Calculated properties

hydrogenated silicon nitride glass (SiN:H, H atomic fraction 20%) represented by Si44N62H26, one H2O molecule by transition-state theory on r2SCAN+rVV10 (remark: not checked against measurements; the glass is a bond-switching model; for the intact gas, which may also react with the glass; may be too low, as a cell with no path isn't counted; uncertain by an order of magnitude or more; a real film may be far more permeable; in some cells the gas reacts beyond the saddle) -> median log10 gas permeability over 4 cells (mol·m⁻¹·s⁻¹·Pa⁻¹, dilute limit, 200 °C) -30.1, median log10 gas permeability over 4 cells (mol·m⁻¹·s⁻¹·Pa⁻¹, dilute limit, 400 °C) -25.8
borophosphosilicate glass (Si28B6P4O75, B:P:Si = 3:2:14), one triplet O2 molecule, at one cell's bottleneck, in a ring of 7 Si, 1 B, 3 P and 11 O atoms, centred 2.42 Å from the nearest atom of the undisturbed glass, closest contact O to O 2.57 Å by transition-state theory on r2SCAN+rVV10 (remark: not checked against measurements; the glass is a bond-switching model; the search can miss sites where the gas takes an electron or reacts; uncertain by an order of magnitude or more; a real film may be far more permeable) -> log_10 of the 25 °C dilute-gas permeability through that cell, expressed in mol s⁻¹ m⁻¹ Pa⁻¹ -20.4, log_10 of the 200 °C dilute-gas permeability through that cell, expressed in mol s⁻¹ m⁻¹ Pa⁻¹ -18.3, log_10 of the 400 °C dilute-gas permeability through that cell, expressed in mol s⁻¹ m⁻¹ Pa⁻¹ -17.2, log_10 of the 900 °C dilute-gas permeability through that cell, expressed in mol s⁻¹ m⁻¹ Pa⁻¹ -15.9
SiO2 (amorphous), one Cl2 molecule, single-cell bottleneck in a ring containing 8 silicon and 8 oxygen atoms, center-to-nearest-atom distance 2.08 Å in the pristine glass, closest approach 2.78 Å between Cl and O by transition-state theory on r2SCAN+rVV10 (remark: not checked against measurements; a learned potential made the glass; uncertain by an order of magnitude or more; a real film may be far more permeable) -> log_10 of the 200 °C dilute-gas permeability through that cell, expressed in mol s⁻¹ m⁻¹ Pa⁻¹ -29.5, log_10 of the 400 °C dilute-gas permeability through that cell, expressed in mol s⁻¹ m⁻¹ Pa⁻¹ -25.6, log_10 of the 900 °C dilute-gas permeability through that cell, expressed in mol s⁻¹ m⁻¹ Pa⁻¹ -21.5
non-crystalline SiC hydrogenated to 42 at.% H (cell formula Si40C44H60), one He atom by transition-state theory on PBE0-D3(BJ) on r2SCAN+rVV10 geometries (remark: not checked against measurements; the glass is a bond-switching model; uncertain by an order of magnitude or more; a real film may be far more permeable) -> median log10 gas permeability over 5 cells (mol·m⁻¹·s⁻¹·Pa⁻¹, dilute limit, 25 °C) -22.4, median log10 gas permeability over 5 cells (mol·m⁻¹·s⁻¹·Pa⁻¹, dilute limit, 200 °C) -19.0, median log10 gas permeability over 5 cells (mol·m⁻¹·s⁻¹·Pa⁻¹, dilute limit, 400 °C) -17.3
carbon-doped oxide (SiCOH) with one CH3 per Si (amorphous Si22C22O33H66 model), one CO molecule, at the bottleneck in one periodic cell, closest contact 2.38 Å between O of the gas and H of the glass, opening centred 1.5 Å from the nearest atom of the undisturbed structure by transition-state theory on r2SCAN+rVV10 (remark: not checked against measurements; the glass is a bond-switching model; uncertain by an order of magnitude or more; a real film may be far more permeable) -> log_10 of the 25 °C dilute-gas permeability through that cell, expressed in mol s⁻¹ m⁻¹ Pa⁻¹ -22.5, log_10 of the 200 °C dilute-gas permeability through that cell, expressed in mol s⁻¹ m⁻¹ Pa⁻¹ -19.7, log_10 of the 400 °C dilute-gas permeability through that cell, expressed in mol s⁻¹ m⁻¹ Pa⁻¹ -18.2
porous organosilicate glass (SiCOH) with two methyl groups to three Si (modelled as Si27C18O45H54), one Kr atom by transition-state theory on r2SCAN on r2SCAN+rVV10 geometries (remark: not checked against measurements; the glass is a bond-switching model; uncertain by an order of magnitude or more; a real film may be far more permeable; in some cells what the saddle joins is unconfirmed, or a lower path may be missing, or the top is approximate, as no saddle converged) -> median log10 gas permeability over 5 cells (mol·m⁻¹·s⁻¹·Pa⁻¹, dilute limit, 25 °C) -14.7, median log10 gas permeability over 5 cells (mol·m⁻¹·s⁻¹·Pa⁻¹, dilute limit, 200 °C) -14.2, median log10 gas permeability over 5 cells (mol·m⁻¹·s⁻¹·Pa⁻¹, dilute limit, 400 °C) -13.9
Si2N2O (amorphous), one He atom, diffusion bottleneck of a single cell, in an Si7N6O1 ring, centered 1.91 Å from the closest atom of the guest-free glass, closest contact d(He–O) = 2.04 Å by transition-state theory on r2SCAN+rVV10 (remark: not checked against measurements; a learned potential made the glass; uncertain by an order of magnitude or more; a real film may be far more permeable) -> log_10 of the 25 °C dilute-gas permeability through that cell, expressed in mol s⁻¹ m⁻¹ Pa⁻¹ -29.6, log_10 of the 200 °C dilute-gas permeability through that cell, expressed in mol s⁻¹ m⁻¹ Pa⁻¹ -23.6, log_10 of the 400 °C dilute-gas permeability through that cell, expressed in mol s⁻¹ m⁻¹ Pa⁻¹ -20.5, log_10 of the 900 °C dilute-gas permeability through that cell, expressed in mol s⁻¹ m⁻¹ Pa⁻¹ -17.4
borosilicate glass with four B to 15 Si (modelled as Si30B8O72), one Ar atom, at one cell's bottleneck, in a ring of 7 Si, 1 B and 8 O atoms, centred 1.94 Å from the nearest atom of the undisturbed glass, closest contact Ar to O 2.65 Å by transition-state theory on r2SCAN+rVV10 (remark: not checked against measurements; the glass is a bond-switching model; uncertain by an order of magnitude or more; a real film may be far more permeable) -> log_10 of the 200 °C dilute-gas permeability through that cell, expressed in mol s⁻¹ m⁻¹ Pa⁻¹ -28.4, log_10 of the 400 °C dilute-gas permeability through that cell, expressed in mol s⁻¹ m⁻¹ Pa⁻¹ -24.2, log_10 of the 900 °C dilute-gas permeability through that cell, expressed in mol s⁻¹ m⁻¹ Pa⁻¹ -19.8
amorphous Si42C10O64 cell representing H-free SiOC with 9 at.% C, one H2 molecule by transition-state theory on r2SCAN+rVV10 (remark: not checked against measurements; the glass is a bond-switching model; uncertain by an order of magnitude or more; a real film may be far more permeable) -> median log10 gas permeability over 5 cells (mol·m⁻¹·s⁻¹·Pa⁻¹, dilute limit, 25 °C) -16.9, median log10 gas permeability over 5 cells (mol·m⁻¹·s⁻¹·Pa⁻¹, dilute limit, 200 °C) -15.5, median log10 gas permeability over 5 cells (mol·m⁻¹·s⁻¹·Pa⁻¹, dilute limit, 400 °C) -14.8, median log10 gas permeability over 5 cells (mol·m⁻¹·s⁻¹·Pa⁻¹, dilute limit, 900 °C) -13.9
fluorosilicate glass (SiOF) with 7% F (modelled as Si36F8O68), one NH3 molecule by transition-state theory on PBE0-D3(BJ) on r2SCAN+rVV10 geometries (remark: not checked against measurements; the glass is a bond-switching model; may hold only below about 10^5 Pa; uncertain by an order of magnitude or more; a real film may be far more permeable; in some cells a lower path may be missing) -> median log10 gas permeability over 5 cells (mol·m⁻¹·s⁻¹·Pa⁻¹, dilute limit, 25 °C) -22.2
organosilica glass (SiCOH) with Si:CH3 = 3:1 (model composition Si30C10O55H30), one He atom by transition-state theory on r2SCAN+rVV10 (remark: not checked against measurements; the glass is a bond-switching model; uncertain by an order of magnitude or more; a real film may be far more permeable; in some cells the top is approximate, as no saddle converged, or what the saddle joins is unconfirmed) -> median log10 gas permeability over 5 cells (mol·m⁻¹·s⁻¹·Pa⁻¹, dilute limit, 25 °C) -14.9, median log10 gas permeability over 5 cells (mol·m⁻¹·s⁻¹·Pa⁻¹, dilute limit, 200 °C) -14.1, median log10 gas permeability over 5 cells (mol·m⁻¹·s⁻¹·Pa⁻¹, dilute limit, 400 °C) -13.6
amorphous GeS2, one Ar atom, at one cell's bottleneck, centred 2.48 Å from the nearest atom of the undisturbed glass, closest contact Ar to S 3.02 Å by transition-state theory on r2SCAN+rVV10 (remark: not checked against measurements; a learned potential made the glass; the top is approximate, as no saddle converged; uncertain by an order of magnitude or more; a real film may be far more permeable) -> log_10 of the 25 °C dilute-gas permeability through that cell, expressed in mol s⁻¹ m⁻¹ Pa⁻¹ -26.2, log_10 of the 200 °C dilute-gas permeability through that cell, expressed in mol s⁻¹ m⁻¹ Pa⁻¹ -21.7, log_10 of the 400 °C dilute-gas permeability through that cell, expressed in mol s⁻¹ m⁻¹ Pa⁻¹ -19.4